Computed values

Hf7WO16 [P1] / r²SCAN0 (remark: the magnetic order is undecided) / largest site-resolved magnetic moment 0.93 Bohr magnetons / J_s 0.09 T / energy of the lowest non-ferromagnetic order relative to the ferromagnetic state 0.0 meV per magnetic atom